Formula	Method	Computed E_gap [eV]
monoclinic Li3V2(PO4)3	hybrid DFT (HSE06)	3.12